Simulation summary

Q: What does r2SCAN+rVV10 give for the (001) surface of Y2SiTe [I41/amd]?
A: The workfunction is 3.98 eV.